Crystal & Symmetry & Case & Method & Remark & Result \\
\hline
LaPtSi & I4$_{1}$md, No. 109 & - & DFT (r2SCAN) & - & volume 22.2 Å³/atom \\
AsFe$_{2}$Ge & P2$_{1}$/c, No. 14 & (110) slab & DFT (r2SCAN) & - & vacuum work function 4.76 eV \\
CNb$_{3}$Si$_{3}$W$_{2}$ & C2/m, No. 12 & (110) slab & r2SCAN+rVV10 & - & vacuum work function 4.80 eV \\
NiP$_{2}$S$_{6}$Sn & R3, No. 146 & - & r2SCAN+rVV10 & - & density 3.34 g/cm^3; energy relative to the most stable decomposition products 77 meV/atom; atomisation energy per atom 3.74 eV/atom \\
Bi$_{3}$MoO$_{12}$SiV & P1, No. 1 & - & DFT (r2SCAN) & - & volume 13.4 Å³/atom \\
Bi$_{4}$Pd$_{3}$Tl$_{3}$ & I-43d, No. 220 & - & r2SCAN+rVV10 & - & net magnetization 0.00 μ_B/atom \\
NTiV & P4/nmm, No. 129 & - & DFT (r2SCAN) & - & enthalpy of formation -1.35 eV/atom \\
Co2MnGe & Fm-3m & (110) surface, slab: large & RPBE & - & E$_{ad}$ of O using RPBE -0.39 eV \\
N$_{3}$O$_{6}$Rb$_{2}$Ti$_{6}$ & P-31m, No. 162 & - & DFT (r2SCAN) & - & modulus of rigidity (G) 69 GPa; Young's modulus (Y) 176 GPa \\
Mg3(BO3)2 & Pnnm & - & hybrid DFT (HSE06) & with a line 96% as strong at 1211 cm⁻¹ & HSE06-calculated position of the strongest infrared absorption line 1300 cm-1 \\
ordered GaTe$_{0.5}$Se$_{0.5}$ & R3m, No. 160 & - & HSE06+D3 & - & enthalpy of formation -0.50 eV/atom \\
Pd$_{2}$Rb & Cmcm, No. 63 & - & DFT (r2SCAN) & - & net magnetization 0.00 μ_B/atom \\
C$_{4}$Hf$_{2}$Sc$_{3}$Ti & P-3m1, No. 164 & - & DFT (r2SCAN) & - & enthalpy of formation -0.81 eV/atom \\
LaY35UMo5O72 & P1 & - & DFT (r2SCAN) & - & net magnetization 0.00 μ_B/atom \\
Ba2SnO3 & P21/c & - & DFT (r2SCAN) & - & enthalpy of formation -2.42 eV/atom \\
AlHf$_{2}$Ni$_{2}$Sb & I-42d, No. 122 & (110) slab, ISPIN = 1 & DFT (r2SCAN) & - & surface energy γ 2.08 J m-2 \\